Computed values

compound & system & theory & remark & log10 S at 400 °C (S being the uptake rate on bare Si divided by that on Al$_{2}$O$_{3}$) & log10 S at 500 °C (S being the uptake rate on bare Si divided by that on Al$_{2}$O$_{3}$) & log10 S at 600 °C (S being the uptake rate on bare Si divided by that on Al$_{2}$O$_{3}$) \\
\hline
clean Si(100)-p(2×2) with buckled dimers vs. amorphous Al$_{2}$O$_{3}$ with 7.2 OH/nm² & initial uptake of SiH4 with no inhibitor, p$_{precursor}$ = 10 Pa & transition-state theory on r2SCAN+rVV10 (no better than guessing on published processes) & this method missed its lab check on sticking probabilities; first steps on ideal surfaces, not a film's selectivity; one patch of a glass that a learned potential made; the slab has a lower form; this approach missed its lab check on selectivity; uptake on Al2O3 is rough & 3.9 & 3.3 & 2.2 \\